DFT results

gas-phase dissociative electron attachment e⁻ + SnF4(NHMe2) → SnF3(NHMe2) + F⁻ by B2GP-PLYP-D3(BJ)//ωB97X-D3(BJ) (remark: not checked against measurements) → thermochemical threshold energy at 0 K 1.42 eV